Computed values

CCSD(T)//ωB97X-D3(BJ) predicts that the gas-phase dissociative electron attachment e⁻ + ZrMeCl2 → ZrMeCl + Cl⁻ (remark: not checked against measurements; a ground state's spin is unsure) has a thermochemical threshold at 0 K of 1.91 eV.
RPBE//rev-vdW-DF2 predicts that the reaction 3 Ir(C2H4)2Cp(g) + 5/2 Si2H6(g) → Ir3Si5(s) + 3 CpH(g) + 6 C2H4(g) + 6 H2(g) (remark: this method missed its lab check, putting depositions too far uphill) has an electronic reaction energy ΔEr of -6.13 eV, a ΔrG at 200 °C, pi = 1 bar for every gas of -12.30 eV, a ΔrG at 300 °C, pi = 1 bar for every gas of -13.50 eV and a ΔrG at 400 °C, pi = 1 bar for every gas of -14.69 eV.
r²SCAN+rVV10 predicts that a free-standing (110) film of 4 cation layers cut from tetragonal (P42/nmc) ZrO2 (indexed on a 3.6 × 3.6 × 5.2 Å cell, bare, held to its symmetry) (remark: not checked against measurements; keeps its phase only while its symmetry is held) has a cation-plane spacing d(1–2), numbered from the outermost plane, mean of top and bottom of 2.605 Å and a cation-plane spacing d(2–3), numbered from the outermost plane, mean of top and bottom of 2.581 Å.
LDA gives the P21/c monoclinic phase of HfO2 with Pr dopants at 12.5% of cation sites and charge-neutralizing O vacancies at 3.12% of sites (stress-free, one quasi-random Hf28Pr4O62 cell) an εr^S (static, mean) of 17.9, a smallest principal static relative permittivity, strain-clamped of 15.3, an intermediate principal value of the clamped static dielectric tensor of 18.4 and a maximum principal value of the clamped static dielectric tensor (constant strain) of 19.9.